Simulation summary

Q: What does HSE06+BSE give for the rhombohedral Sr₄HgPb₂ (0001) surface (R-3m, #166) (9.2 Å slab)?
A: The ground-state direct-exciton binding energy is 0.176 eV and the optical gap (lowest bright exciton) is 0.597 eV.

Q: What does HSE06+BSE give for monoclinic ScCl₂Br (C2/m, #12)?
A: The ground-state direct-exciton binding energy is 1.284 eV, the optical gap (lowest bright exciton) is 3.677 eV and the RI at 589 nm (incl. excitons) is 2.141.

Q: What does HSE06+BSE give for Cs2Br2Cl3F (P3m1)?
A: The ground-state direct-exciton binding energy is 3.248 eV.

Task: estimate the HSE06+BSE result for a 2D form of monoclinic ordered Cd₀.₅Hg₀.₅Te (P2₁/c, #14) (1-layer).
Answer: ground-state direct-exciton binding energy 0.504 eV and optical gap (lowest bright exciton) 1.684 eV

Task: estimate the HSE06+BSE result for monoclinic SiC₃N₄ (Pm, #6).
Answer: ground-state direct-exciton binding energy 0.339 eV, optical gap (lowest bright exciton) 3.997 eV and RI at 589 nm (incl. excitons) 2.363

Task: estimate the HSE06+BSE result for a 2D form of monoclinic CdClI (P2₁/m, #11) (1-layer).
Answer: ground-state direct-exciton binding energy 1.295 eV and optical gap (lowest bright exciton) 2.768 eV

Q: What does HSE06+BSE give for a sheet of YSiTe3 (P-31m) (1 layer)?
A: The ground-state direct-exciton binding energy is 0.538 eV.

Task: estimate the HSE06+BSE result for KRbSe2O8F2 (P1).
Answer: ground-state direct-exciton binding energy 4.467 eV and optical gap (lowest bright exciton) 4.093 eV